cubic ZnTe, +3% axial strain along [111] at fixed cross-section | PBEsol | hole effective mass (harmonic mean over directions) 0.178 mₑ | energy difference ΔE with respect to the unstrained lattice 5.622 meV/atom [experiment: unstrained ZnTe (zincblende, F-43m): hole mass = 0.6 m_e]